At the HISS+SOC level, ordered Cs0.75Rb1.25Se (Pm, No. 6) (on the lattice of Cs3Rb5Te4) shows a calculated VBM–CBM gap of 2.48 eV.
According to r2SCAN, CaAg2GaGe (I4mm) has a formation energy of -0.32 eV/atom.
According to HSE06, Ti6Ga2C (P4/mmm, No. 123) (+1% uniaxial strain along [001]) has a near-Fermi-level density of states (DOS, window half-width ≈ 0.2 eV) of 0.635 states/eV per atom, a total energy per atom referenced to zero strain of 0.743 meV/atom and a tension-positive uniaxial stress of 1.644 GPa.
According to r2SCAN, BaAuZn2Sn (I4mm, No. 107) has a formation energy of -0.50 eV/atom.
According to optB88-vdW, magnesium silicofluoride (Fm-3m, No. 225) has a me* of 0.56 m0.
According to MACE-MPA-0 (machine-learned potential), diplatinum silicide (I4/mmm, No. 139) (-1% uniaxial strain along [001]) has a lowest optical phonon frequency at Γ (imaginary shown as negative) of 148.2 cm-1.
According to r2SCAN+SOC, strontium digallide (P6/mmm, No. 191) has an atomic volume of 25.7 Å3/atom.
According to LDA (VWN), YAlGa (P-6m2) (on the lattice of YAlSi) has a near-Fermi-level density of states (DOS, window half-width ≈ 0.2 eV) of 0.481 states/eV per atom and a Fermi velocity averaged over the Fermi surface of 5.461 10⁵ m/s.
According to vdW-DF-cx, dititanium carbide (Cmcm, No. 63) has a calculated VBM–CBM gap of 0.00 eV.
At the r2SCAN level, CsLi2ScBr6 (R-3) shows a mass density of 3.226 g/cm3, an average distance from each atom to its closest neighbor of 2.767 Å, a unit-cell edge length a of 6.794 Å, a lattice parameter c of 25.92 Å and a mean bond length between the Sc site and its 6 nearest neighbours of 2.658 Å.
At the LDA level, KAlS2 (P-4m2) (remark: without LO-TO splitting) shows an ω_max(Γ) of 487 cm-1.
At the r2SCAN level, Cd6MgTe7 (R3m, No. 160) shows a mass density of 5.387 g/cm3, an average distance from each atom to its closest neighbor of 2.830 Å, a unit-cell edge length a of 4.630 Å, a lattice parameter c of 79.29 Å and a mean bond length between the Mg site and its 4 nearest neighbours of 2.809 Å.
According to PBEsol, CaY2SnO6 (R3) has a c33 of 166.2 GPa, a c44 of 62.43 GPa, a Voigt-Reuss-Hill Poisson ratio ν_VRH of 0.306, a longitudinal acoustic velocity (polycrystalline average) of 6.406 km/s, a polycrystalline transverse sound velocity of 3.390 km/s and a Debye temperature from elastic constants of 471.0 K.
According to PBEsol+SOC, In7Sn2 (P-31m, No. 162) (remark: doubtful: it includes the strain energy of another functional's geometry) has a formation energy of -0.01 eV/atom.
According to MACE-MPA-0 (machine-learned potential), Al2InGaPSb3 (Amm2) has a longitudinal acoustic velocity (polycrystalline average) of 4.181 km/s, a polycrystalline transverse sound velocity of 2.220 km/s and a Debye temperature from elastic constants of 240.4 K.
At the HSE06 level, MgZnCuInS4 (I-4, No. 82) shows a calculated VBM–CBM gap of 2.25 eV.